Computed values

At the transition-state theory on r2SCAN+rVV10 (no better than guessing on published processes) level, the initial uptake of bis(cyclopentadienyl)ruthenium with no inhibitor on native-oxide-model Ru(0001) (disordered RuO2 layer, 3.8 OH per nm²) paired against amorphous SiO2 with an OH coverage of 4.1 nm⁻² (p_precursor = 10 Pa) (remark: this method missed its lab check on sticking probabilities; first steps on ideal surfaces, not a film's selectivity; one patch of a glass that a learned potential made; the slab has a lower form; this approach missed its lab check on selectivity) shows a log10 of the uptake rate on oxidised Ru over that on SiO2 at 150 °C of 8.8, a log10 of the uptake rate on oxidised Ru over that on SiO2 at 250 °C of 6.3 and a log10 of the uptake rate on oxidised Ru over that on SiO2 at 350 °C of 4.7.